First-principles data

crystal  space group  method  width of the energy range where the principal components of Re ε differ in sign [eV]  average interband ε₂ between 800 and 2500 nm
Hf3TaRu2 intermetallic  P4/mmm  DFT (r2SCAN)  0.00  29